HSE06 on r²SCAN+rVV10 geometries run on monoclinic (P21/c) Hf0.5Zr0.5O2 with La on 18.8% of the cation sites and compensating vacancies on 4.69% of the O sites, stress-free, one quasi-random Hf13Zr13La6O61 cell (remark: not checked against measurements; the polar phase is strongly distorted) finished: shift of the highest occupied level from its position in the polar Pca2_1 phase, using anion alignment = 0.01 eV, conduction band minimum relative to that of the polar Pca21 phase (aligned at the anions) = 0.01 eV
HSE06 on r²SCAN+rVV10 geometries run on antipolar orthorhombic (Pbca) HfO2 with Sn on 3.12% of the cation sites, stress-free, one quasi-random Hf31SnO64 cell (remark: not checked against measurements) finished: shift of the highest occupied level from its position in the polar Pca2_1 phase, using anion alignment = -0.12 eV, conduction band minimum relative to that of the polar Pca21 phase (aligned at the anions) = -0.01 eV
HSE06 on r²SCAN+rVV10 geometries run on t-phase HfO2 (P42/nmc) with 18.8% Dy (cation-site basis) and 4.69% compensating O vacancies (O-site basis), stress-free, one quasi-random Hf26Dy6O61 cell (remark: not checked against measurements; the polar phase is strongly distorted; the tetragonal cell is distorted, and is tetragonal only on average; nearer to cubic than to tetragonal; 4f levels left out) finished: shift of the highest occupied level from its position in the polar Pca2_1 phase, using anion alignment = 0.07 eV, conduction band minimum relative to that of the polar Pca21 phase (aligned at the anions) = 0.39 eV
HSE06 on r²SCAN+rVV10 geometries run on (Y, Ta) co-doped monoclinic Hf0.5Zr0.5O2 (P21/c) with 12.5% Y and 12.5% Ta on the cation sites, stress-free, one quasi-random Hf12Zr12Y4Ta4O64 cell (remark: not checked against measurements) finished: shift of the highest occupied level from its position in the polar Pca2_1 phase, using anion alignment = 0.00 eV, conduction band minimum relative to that of the polar Pca21 phase (aligned at the anions) = -0.19 eV
HSE06 on r²SCAN+rVV10 geometries run on monoclinic (P21/c) Hf0.5Zr0.5O2 with Gd on 6.25% of the cation sites, Sc on 6.25% of the cation sites and compensating vacancies on 3.12% of the O sites, stress-free, one quasi-random Hf14Zr14Gd2Sc2O62 cell (remark: not checked against measurements; the polar phase is strongly distorted; 4f levels left out) finished: shift of the highest occupied level from its position in the polar Pca2_1 phase, using anion alignment = 0.00 eV, conduction band minimum relative to that of the polar Pca21 phase (aligned at the anions) = -0.25 eV
HSE06 on r²SCAN+rVV10 geometries run on t-phase ZrO2 (P42/nmc) with 6.25% Ga (cation-site basis) and 1.56% compensating O vacancies (O-site basis), stress-free, one quasi-random Zr30Ga2O63 cell (remark: not checked against measurements) finished: shift of the highest occupied level from its position in the polar Pca2_1 phase, using anion alignment = -0.15 eV, conduction band minimum relative to that of the polar Pca21 phase (aligned at the anions) = 0.24 eV
HSE06 on r²SCAN+rVV10 geometries run on antipolar orthorhombic (Pbca) HfO2 with Gd on 6.25% of the cation sites and compensating vacancies on 1.56% of the O sites, stress-free, one quasi-random Hf30Gd2O63 cell (remark: not checked against measurements; 4f levels left out) finished: shift of the highest occupied level from its position in the polar Pca2_1 phase, using anion alignment = -0.12 eV, conduction band minimum relative to that of the polar Pca21 phase (aligned at the anions) = 0.54 eV
HSE06 on r²SCAN+rVV10 geometries run on non-polar orthorhombic (Pbcn) HfO2 with Zr on 25% of the cation sites, with the dopants filling adjacent cation planes in turn, normal to the polar phase's b axis, stress-free, Hf24Zr8O64 cell (remark: not checked against measurements) finished: shift of the highest occupied level from its position in the polar Pca2_1 phase, using anion alignment = -0.42 eV, conduction band minimum relative to that of the polar Pca21 phase (aligned at the anions) = 0.16 eV
HSE06 on r²SCAN+rVV10 geometries run on vacancy-compensated P21/c HfO2 with 6.25 cation% La and 1.56% of the O sites empty (dopants filling adjacent cation layers in sequence, layer normal along c of the polar phase), stress-free, Hf30La2O63 cell (remark: not checked against measurements) finished: shift of the highest occupied level from its position in the polar Pca2_1 phase, using anion alignment = 0.02 eV, conduction band minimum relative to that of the polar Pca21 phase (aligned at the anions) = 0.25 eV
HSE06 on r²SCAN+rVV10 geometries run on monoclinic (P21/c) HfO2 with Y on 6.25% and Ce on 3.12% of cation sites and compensating vacancies on 1.56% of O sites, stress-free, one quasi-random Hf29Y2CeO63 cell (remark: not checked against measurements) finished: shift of the highest occupied level from its position in the polar Pca2_1 phase, using anion alignment = 0.04 eV, conduction band minimum relative to that of the polar Pca21 phase (aligned at the anions) = 0.07 eV
HSE06 on r²SCAN+rVV10 geometries run on Hf0.5Zr0.5O2 in the tetragonal P42/nmc phase with 6.25% yttrium and 6.25% tantalum substitution on the cation sublattice, stress-free, one quasi-random Hf14Zr14Y2Ta2O64 cell (remark: not checked against measurements) finished: shift of the highest occupied level from its position in the polar Pca2_1 phase, using anion alignment = -0.16 eV, conduction band minimum relative to that of the polar Pca21 phase (aligned at the anions) = 0.04 eV
HSE06 on r²SCAN+rVV10 geometries run on antipolar orthorhombic Pbca Hf0.75Zr0.25O2 with an uncompensated oxygen-vacancy concentration of 3.12% of O sites, stress-free, one quasi-random Hf24Zr8O62 cell (remark: not checked against measurements) finished: shift of the highest occupied level from its position in the polar Pca2_1 phase, using anion alignment = -0.12 eV, conduction band minimum relative to that of the polar Pca21 phase (aligned at the anions) = 0.14 eV